Computed values

formula; symmetry; system; theory; average nearest-neighbor distance [angstrom]; average Mn-site bond length (6 nearest neighbors) [angstrom]
FeMn2O4; Fd-3m, No. 227; same cell size and shape as FeNi2O4; PBE; 1.917; 1.945